Calculated properties

monoclinic Al3Ga2InP6 (Cm, #8) was studied in PBE+D4, where its me* equals 0.25 mₑ.
Within DFT (PBEsol), orthorhombic NiFe3Si2 (010) (Amm2, #38) (3.9 Å thick film) is found to have a total magnetic moment per atom of 0.97 μB/atom.